compound & space group & theory & mean bond length between the Nb site and its 4 nearest neighbours [Å] \\
\hline
Nb$_{2}$NPO & No. 10 & DFT-PBEsol & 2.090 \\
NbW$_{3}$CN$_{3}$ & No. 8 & DFT-PBEsol & 2.110 \\
NbSiO$_{4}$ & No. 3 & DFT-r2SCAN & 1.900 \\